Simulation summary

- NaLaTe2O8 (space group I-4): r²SCAN in-plane electron effective mass m*_ab 0.54 mₑ, electron mass parallel to the c-axis 0.55 mₑ
- CeS3Sr (space group Pnma): r²SCAN electron mass parallel to the b-axis 17 mₑ, electron effective mass along the a axis 46 mₑ
- Rb2WF8 (space group Imm2): r²SCAN electron mass parallel to the c-axis 8.7 mₑ, electron effective mass along the a axis 23 mₑ
- F6IRb (space group R-3): r²SCAN in-plane electron effective mass m*_ab 3.8 mₑ, electron mass parallel to the c-axis 3.7 mₑ
- Ag5F12Sc2 (space group C2/m): r²SCAN electron mass parallel to the b-axis 26 mₑ
- C6H4N2O7U (space group C2): r2SCAN+rVV10 electron mass parallel to the b-axis 37 mₑ
- AuGdLa2O6 (space group P-1): r²SCAN electron effective mass at 11° from the normal to the ac plane 1.3 mₑ, electron m* at 9° relative to the a axis 2.0 mₑ, m_e* at 7° from the ab-plane normal 6.9 mₑ
- indium orthoarsenate (space group Pnma): r²SCAN electron effective mass along the a axis 0.31 mₑ, electron mass parallel to the c-axis 0.34 mₑ, electron mass parallel to the b-axis 0.37 mₑ
- LaMgNO (space group Pca21): r²SCAN electron mass parallel to the c-axis 0.70 mₑ, electron effective mass along the a axis 0.83 mₑ, electron mass parallel to the b-axis 31 mₑ
- Br8CsMn2Pd (space group P-1): r2SCAN+U+rVV10 effective mass of electrons at an angle of 5° to [111] 0.89 mₑ, conduction-band effective mass at 22° to the b direction 3.8 mₑ, effective mass of electrons at an angle of 29° to [10−1] 33 mₑ
- KHgI (space group P4/nmm): r2SCAN+rVV10 in-plane electron effective mass m*_ab 0.28 mₑ, electron mass parallel to the c-axis 1.0 mₑ
- C11H10O5 (space group P21): r2SCAN+rVV10 electron mass parallel to the b-axis 5.4 mₑ, electron m* at 3° relative to the a axis 32 mₑ
- S3SeZr2 (space group Pmn21): r2SCAN+rVV10 electron mass parallel to the b-axis 0.48 mₑ, electron effective mass along the a axis 0.84 mₑ
- ZrS2 (space group R-3m): r2SCAN+rVV10 in-plane electron effective mass m*_ab 0.46 mₑ, electron mass parallel to the c-axis 0.78 mₑ
- AlBi2Cs2Li (space group Ibam): r2SCAN+rVV10 electron mass parallel to the c-axis 0.35 mₑ, electron effective mass along the a axis 0.42 mₑ, electron mass parallel to the b-axis 1.5 mₑ
- Ag2Rb2SnTe4 (space group Fmm2): r2SCAN+rVV10 electron mass parallel to the b-axis 0.36 mₑ, electron mass parallel to the c-axis 0.39 mₑ, electron effective mass along the a axis 0.48 mₑ
- LiTl2VCl5 (space group Cmc21): r2SCAN+U+rVV10 electron effective mass along the a axis 0.30 mₑ, electron mass parallel to the c-axis 0.95 mₑ
- Cl2CsLaTe (space group Cmcm): r2SCAN+rVV10 electron effective mass along the a axis 0.29 mₑ, electron mass parallel to the c-axis 0.30 mₑ
- C7H8ClCuN3O2 (space group P-1): r2SCAN+rVV10 electron mass parallel to the b-axis 19 mₑ
- C20H20Cl4CuN14 (space group P-1): r2SCAN+rVV10 electron effective mass along the a axis 6.8 mₑ
- Bi2Li3NdS6 (space group C2/m): r²SCAN electron m* at 4° relative to the a axis 0.42 mₑ, electron mass parallel to the b-axis 0.44 mₑ, m_e* at 4° from the ab-plane normal 4.0 mₑ
- CrLiMgO4 (space group Cmcm): r2SCAN+U electron mass parallel to the c-axis 8.6 mₑ, electron mass parallel to the b-axis 11 mₑ, electron effective mass along the a axis 20 mₑ
- C6H9N2O5P (space group Cc): r2SCAN+rVV10 electron effective mass along the a axis 5.5 mₑ, electron effective mass perpendicular to the ab plane 12 mₑ
- Cl6GeNa2Pb (space group R3): r2SCAN+rVV10 in-plane electron effective mass m*_ab 1.3 mₑ, electron mass parallel to the c-axis 0.95 mₑ
- Cs3Re2OCl10 (space group I4/mmm): r2SCAN+rVV10 electron mass parallel to the c-axis 20 mₑ
- Ba2F6Mn (space group P-3m1): r2SCAN+U in-plane electron effective mass m*_ab 0.52 mₑ, electron mass parallel to the c-axis 0.62 mₑ
- Pt3S8V2 (space group Pbam): r²SCAN electron mass parallel to the c-axis 0.30 mₑ, electron mass parallel to the b-axis 5.0 mₑ, electron effective mass along the a axis 7.0 mₑ
- thallium copper carbonate (space group P21/c): r²SCAN effective mass of electrons at an angle of 15° to [10−1] 22 mₑ, effective mass of electrons at an angle of 3° to [101] 40 mₑ
- BaF6MgSr (space group P-31c): r²SCAN in-plane electron effective mass m*_ab 0.57 mₑ, electron mass parallel to the c-axis 0.53 mₑ
- bradleyite (CMgNa3O7P): r²SCAN conduction-band effective mass 8° off the bc-plane normal 0.58 mₑ, electron mass parallel to the b-axis 0.60 mₑ, electron effective mass along a direction 8° from [001] 0.68 mₑ
- La2HgO4 (space group C2/m): r²SCAN electron m* at 16° relative to the a axis 0.87 mₑ, electron mass parallel to the b-axis 1.4 mₑ, m_e* at 16° from the ab-plane normal 3.5 mₑ
- MgS2Zn (space group Cm): r²SCAN electron mass parallel to the b-axis 0.24 mₑ, electron effective mass along the a axis 0.25 mₑ, electron effective mass perpendicular to the ab plane 0.28 mₑ